Calculated properties

Crystal & Space group & Case & Functional & Remark & Result \\
\hline
the intermediate in the aqueous oxidation of the Si-Si bond of SiH2(OH)-SiH3 (a cluster model of silicon) by H2O2 with NH3 & - & 3 further explicit waters, etchant at 1 mol/L, its parts already together, multistep oxidation; at this point: adduct & ωB97M-V/SMD//B3LYP-D4 & - & Wiberg bond index (WBI) for the Si-Si bond to the departing group 0.93; intrinsic atomic orbital (IAO) charge on the Si center 0.89 e; intrinsic atomic orbital (IAO) charge of the departing silicon 0.29 e \\
amorphous In-Zn-O with In:Zn = 1:5 & - & O atom (bonded to 1 In and 3 Zn; 3.88 Å from the defect) (the lower in coupling of 2 such) at interstitial H (charge +1; as a hydroxyl; nearest metals Zn at 2.3 Å, Zn at 2.4 Å, Zn at 2.8 Å, Zn at 2.8 Å and Zn at 2.8 Å) & LAK on r²SCAN geometries & such values missed their lab check; a learned potential made the glass & ¹⁷O quadrupolar coupling constant C_Q -3.08 MHz \\
hydroxylated hexagonal La2O3(0001) with a surface OH concentration of 10.0 × 10¹⁴ cm⁻² & - & W atom (in F5W; bonded to 5 F, and to 2 O of the surface) of the adsorbed product of the step O-H* + WF6 → O-WF5* + HF, coverage 0.83 per nm² & r²SCAN on r²SCAN+rVV10 geometries & one of several forms of this termination; the surface is metastable, as it has a lower form; the product may have lower forms & W Bader charge (ground state) 3.20 e \\
amorphous In-Ga-Zn oxide (In:Ga:Zn = 2:1:2) & - & O atom (bonded to 3 In and 1 Ga; 3.70 Å from the defect) at an O vacancy holding one H (charge +1; as H on metal; the missing O was bonded to 2 In and 1 Ga; nearest metals In at 2.0 Å, Ga at 2.0 Å, In at 2.1 Å, Ga at 3.2 Å and Zn at 3.6 Å) & r2SCAN & such values missed their lab check; a learned potential made the glass; includes a lasting rearrangement of the glass & ¹⁷O quadrupolar coupling constant C_Q 1.97 MHz; asymmetry parameter of the nuclear quadrupole interaction 0.55 \\
bare β-Ga2O3(010) & - & surface Ga atom (bonded to 3 O, and to Cl of the adsorbate; level with the adsorbate-free surface's top heavy atom; one of 3 alike) beside reacted SiH2Cl2 (split into SiH2 (on O) and 2 × Cl (on Ga)), coverage 0.73 per nm² & HSE06 ΔSCF on r²SCAN+rVV10 geometries & its lab check passed, but had no case like this; the surface is metastable, as it has a lower form; its calibration, in a metal, may not carry over; other products may be lower & Ga 2p3/2 BE (vs. E_vac of the adsorbate-free surface, one-point calibration to experiment) 1123.88 eV \\
Si & Fd-3m & Tl on Si's site at the 30° Shockley partial, Burgers vector 1/6⟨112⟩, line along ⟨110⟩, glide plane (111), core structure: glide set, with its core atoms paired along the line, one defect per 15.4 Å of line & HSE06 on r²SCAN geometries & not checked against measurements & thermodynamically stable defect charge state at the core, midgap Fermi level -1 e; most stable charge state in the bulk with the Fermi level at mid-gap -1 e; +1/0 charge-state transition energy at the dislocation core, referenced to the bulk valence band edge 0.20 eV; 0/-1 charge-state transition energy at the dislocation core, referenced to the bulk valence band edge 0.47 eV; (0/-1) transition level above the bulk valence band maximum for the defect in bulk material 0.20 eV \\
ZrO2(001) (monoclinic phase, bare surface) & - & etch step ClF3(g) → ClF (near the surface, with no covalent bond to it) + 2 F (each on 2 Zr), with the surface's O-Zr and O-O formed (ClF3 breaking its Cl-F bond), 1.07 nm² cell & rev-vdW-DF2//r²SCAN+rVV10 & not checked against measurements; other bonds change too; the surface is metastable, as it has a lower form & reaction energy from the separated reactants to the product -3.76 eV \\
CH3CH2OH* → CH2CH2OH* + H* on Cp-precovered Ru(0001) (1.9 Cp/nm²) & - & 1.59 nm² cell & harmonic transition-state theory on optB88-vdW//rev-vdW-DF2 & the same calculation in rev-vdW-DF2 missed its lab check on clean surfaces' barriers & base-10 logarithm of the forward reaction rate constant in s⁻¹ at 200 °C 4.5; base-10 logarithm of the forward reaction rate constant in s⁻¹ at 300 °C 5.8; base-10 logarithm of the forward reaction rate constant in s⁻¹ at 400 °C 6.8; lg(k_rev/s⁻¹) at 300 °C, site-normalised, unit coverages 5.0 \\
InGaZnO4 in the amorphous phase & - & O atom (bonded to 1 In, 1 Ga and 2 Zn; 2.86 Å from the defect) at an O vacancy with one H 2.3 Å away (charge +1; as H on metal; the missing O was bonded to 1 In, 1 Ga and 2 Zn; the metals nearest to the vacant site are Ga at 2.0 Å, Zn at 2.2 Å, Zn at 2.4 Å, In at 3.0 Å and Ga at 3.1 Å) & r2SCAN & not checked against measurements; a learned potential made the glass; without the cell's charged background, about 0.2 eV higher per unit of positive charge; with the core hole its sign may differ & O 1s XPS binding energy shift (initial-state approximation) referenced to the mean of all O sites in the defect-free film -0.34 eV; initial-state chemical shift of the O 1s XPS binding energy from the same atom's defect-free value -0.15 eV \\
Pt2Si & No. 139 & free-standing (101) slab, 2.96 nm thick,, 27 atomic layers, both faces Pt-terminated and cut 0.82 Å above the next Si layer, 300 K, current along [010] & PBEsol + non-self-consistent spin-orbit coupling on rescaled r²SCAN geometries & not checked against measurements & ballistic-limit G/W (chemical potential shift Δμ = -0.2 eV) 14.9 G₀/nm; ballistic-limit G/W (chemical potential shift Δμ = -0.1 eV) 14.6 G₀/nm; ballistic-limit G/W (chemical potential shift Δμ = +0.1 eV) 14.9 G₀/nm; ballistic-limit G/W (chemical potential shift Δμ = +0.2 eV) 15.3 G₀/nm \\
(101) surface of α-cristobalite (SiO2) with 4.9 Cl nm⁻² & - & one impact of a neutral 25 eV Ar atom, incident along the normal, aimed at a point 0.1 Å from the highest Si atom, on a line that passes 0.79 Å from Cl 1.9 Å above the top and 0.10 Å from Si at the top, slab at 0 K, at the moment of the greatest force on the projectile & RPBE on r²SCAN geometries & not checked against measurements; one trajectory, not a mean & E_pot relative to the resting slab plus the isolated projectile 10.78 eV \\
Zn4SeS3 & No. 215 & Pd(i) defect, an ordered alloy & DD-RSH-CAM & a lower state may be missing; less sure for a partly filled d or f shell; this method missed its lab check & (2+/1+) thermodynamic transition level above the valence band edge 0.46 eV; (2+/1+) thermodynamic transition level below the conduction band edge 3.25 eV; (1+/0) thermodynamic transition level above the valence band edge 1.51 eV; (1+/0) thermodynamic transition level below the conduction band edge 2.20 eV \\
monoclinic HfO2(001) on amorphous SiO2 & - & O atom (bonded to 2 Si at 1.61 Å with an angle of 158°; 2.6 Å from the defect's centre; 2.7 Å into the amorphous SiO2 from the interface) at interstitial H (charge -1; 3.1 Å into the amorphous SiO2 from the interface) in a stack & HSE06 ΔSCF & atoms' shifts narrowly missed their lab check; one small model of the interface; includes this model's interface dipole & O 1s BE shift vs. the mean BE inside defect-free m-HfO2 1.39 eV \\
Al at a Σ = 5 (001) twist boundary in fcc Cu & - & substituting for Cu 1.1 Å from the boundary plane, one solute atom per 0.64 nm² & r2SCAN & this method missed its lab check & segregation energy relative to a substitutional site in bulk Cu (negative = favorable segregation) 0.01 eV \\
polar orthorhombic Hf0.5Zr0.5O2 (space group 29) with cation-site Be at 3.12% and compensating O vacancies on 1.56% of the O sublattice & - & (111) film at -2% biaxial strain, one quasi-random Zr16Hf15BeO63 cell, uniform polarization reversal with oxygen crossing the cation planes, through Pbcm & r²SCAN+rVV10 & - & mean anion travel with respect to the cation sublattice 0.658 Å; mean effective charge of an anion over its switching displacement -1.99 e \\
initially bare Au(111), after adsorbing 1.1 F per nm² & - & reaction 1/2 F2(g) → F(surface), 0.87 nm² cell & RPBE//r²SCAN+rVV10 & r2SCAN+rVV10 missed its lab check & mean reaction energy between zero coverage and this coverage -1.37 eV \\